First-principles data

ZrN (space group Fm-3m), in biaxial tension in (100), equal strains in the plane, free along its normal by r2SCAN (remark: past the first instability in r2SCAN) -> normal stress σ along the in-plane [010] direction at the highest point of the stress-strain curve (σ > 0 in tension) 35.0 GPa, in-plane normal stress perpendicular to [010] at maximum stress (tension positive) 35.0 GPa, minimum Zr–N distance at maximum stress among atoms that are neighbors in the unstrained crystal 2.18 Å, length of the longest original Zr–N bond at the stress maximum 2.61 Å
ordered Si₀.₅Ge₀.₅ (space group F4̄3m, no. 216), primary Si recoil, bonded to 4 Ge, 144-atom cell at 0 K, kicked along [1 1 0.17], 28° from pointing at a bonded neighbour, on a line that passes 0.5 Å from the Si atom 3.9 Å ahead by r²SCAN molecular dynamics (remark: not checked against measurements; may depend on the cell's size, as an interstitial ended nearer an image of its vacancy; may depend on what counts as a vacant site) -> Ed (Frenkel defect, not necessarily of the primary knock-on atom) 37.4 eV
amorphous mixed oxide of indium, gallium and zinc in the atomic proportions 1:3:6, O atom (bonded to 1 In, 1 Ga and 1 Zn; 2.56 Å from the defect) at interstitial H (charge -1; as a hydroxyl; nearest metals Zn at 2.5 Å, Zn at 2.6 Å, In at 2.7 Å, In at 2.8 Å and In at 3.1 Å) by r2SCAN (remark: such values missed their lab check; a learned potential made the glass; metals trap two of the electrons, and in HSE06 such forms are almost never as stable as charge +1) -> nuclear quadrupole coupling constant C_Q of ¹⁷O 6.20 MHz, electric field gradient asymmetry parameter 0.62
SiMe3(NMe2) adsorbed on fluorinated anatase TiO2(001), with 4.7 terminal F per nm², coverage 0.78 per nm², intact by r²SCAN+rVV10 (remark: the real surface's reconstruction is left out) -> surface deformation energy 0.92 eV, deformation energy of the adsorbate 0.31 eV, E_int between the deformed adsorbate and surface -2.58 eV, non-local dispersion part of the adsorption energy -0.63 eV
(101) α-cristobalite SiO₂ bearing 4.9 NH₂ groups per nm², etch step (*O)3Si(NH2) + H2O(g) → (*O)3Si(OH) + NH3(g) (H2O replacing NH2), 1.63 nm² cell by r²SCAN+rVV10 (remark: the surface is metastable, as it has a lower form) -> interatomic distance between the newly bonded Si and O atoms in the product 1.62 Å
hydroxylated α-Al2O3(0001), with 15.3 bridging OH per nm², C atom (bonded to H and 3 C; one of 3 alike) of intact adsorbed Al(iBu)3, coverage 0.73 per nm² by PBEsol ΔSCF on r²SCAN+rVV10 geometries (remark: not checked against measurements) -> core-level C 1s binding-energy shift (relative to C bonded to H and 3 C in gaseous Al(iBu)3) -1.67 eV
V_O with added S near the a-HfO₂/a-In₂O₃ interface, 2.0 Å into the amorphous HfO2 from interface 1 by TASK (remark: one site in one model; shallow levels aren't counted; includes a wider rearrangement of the stack; a more oxidized form may be more stable) -> q(EF = E_VBM), a-In₂O₃ 6 e
InGaZnO4 (space group P2/m), Al on Zn's site next to a vacancy of Ga, with its cations ordered, net spin 1 μB at charge -1 and 0 μB at charge -2 by HISS (remark: one charge is never the lowest (negative U); the same atoms are lower as another defect; such values missed their lab check) -> vertical PL energy, conduction band electron captured by the defect at q = -1 0.57 eV, vertical excitation energy from the defect level to the CBM, initial charge state -2 3.33 eV, Eem^vert (h⁺ capture, initial q = -2) 0.71 eV, vertical absorption energy for exciting a valence band electron to the defect at charge -1 3.47 eV
molybdite (MoO₃), Au replacing Mo (Au_Mo) by HSE06 (remark: spin-orbit coupling matters here, and is left out; less sure for a partly filled d or f shell; a charge may not be stable; an unsure finite-size correction; the carriers may be the host's own; the host's gap is unsure) -> charge-state transition level (5-/4-) referenced to the VBM 3.45 eV, charge-state transition level (5-/4-) under the CBM 0.07 eV
the transition state of the gas-phase abstraction TiCpCl3 + GeH3 → TiCpCl2 + GeH3Cl, doublet path by ωB97X-D3(BJ) -> d(Ti–Cl) of the breaking bond 2.22 Å, Mayer bond order of the breaking Ti–Cl bond 1.02, length of the forming Ge–Cl bond 3.04 Å, Mayer bond order of the incipient Ge···Cl bond 0.14
4H-SiC, interstitial F paired with Be replacing Si (Fᵢ–Be_Si), in its lowest form at each charge by DD-r²SCAN (remark: not checked against measurements) -> lowest eigenvalue of the elastic dipole tensor in charge state 0 (positive for lattice expansion) 5.2 eV, middle principal value of the elastic dipole tensor Pij at q = 0 (positive = expands the crystal) 10.9 eV, highest principal component of the elastic dipole tensor, P_max (charge state 0, positive for expansion of the host) 22.8 eV
cubic Y2O3 (space group Ia-3), Hf on Y's site next to Si on Y's site, charge -1, C1 symmetry by RPBE at r²SCAN's lattice -> interatomic distance d_Si–O from the defect Si, averaged over 2 adjacent O atoms 1.733 Å
clean InAs(001)-β2(2×4), reaction PH3(g) → PH2* + H* (dissociative adsorption) at the two atoms of one dimer (bare As and bare As), the dimer is a top one, 2.96 nm² cell by r²SCAN+rVV10 (remark: this method missed its lab check on barriers) -> activation barrier relative to the adsorbed state 1.47 eV, ETS − E(separated reactants) 0.81 eV, reverse barrier from an intermediate 1.40 eV
amorphous ZnSnO3, reaction Sn-O + H2 → Sn-H + H-O of one molecule with one Sn-O bond, at one 1.96 Å bond picked for a low product, with the attacked Sn bonded to 5 O, and the leaving O to 1 Sn and 2 Zn at angles of 110° and 112° to the bond, with the molecule beside it, before it reacts by r²SCAN+rVV10 (remark: a learned potential made the glass) -> separation between the Sn under attack and the departing O 1.97 Å, r(Sn_attacked–H_mol) for the molecule's attacking atom 2.94 Å, H(attacking)–H(transferred) distance 0.74 Å, d(O_leaving–H_transferred) 2.49 Å
outward C diffusion at Ru(101̄1), 1.5 C atoms/nm², from its most stable site up to 2.15 Å deep to that on the surface by r²SCAN+rVV10 + harmonic transition-state theory on rescaled rev-vdW-DF2 geometries and vibrations (remark: the same calculation in rev-vdW-DF2 missed its lab check) -> log₁₀(k/s⁻¹) at 200 °C 13.0, log₁₀(k/s⁻¹) at 300 °C 13.1, log₁₀(k/s⁻¹) at 400 °C 13.1
third transition state in the aqueous cleavage of the Ge-N bond of GeF3-NHGe(OH)3 (a cluster model of the oxidised surface of a nitride of Ge) by H2O2 (keeping its O-O bond), 3 further explicit waters, etchant at 1 mol/L, associative path; at this point: 2 H transfers by ωB97M-V/SMD//B3LYP-D4 -> WBI(Ge–N_leaving) 0.68, IAO charge on the central Ge atom 1.83 e, IAO charge on the leaving N -1.01 e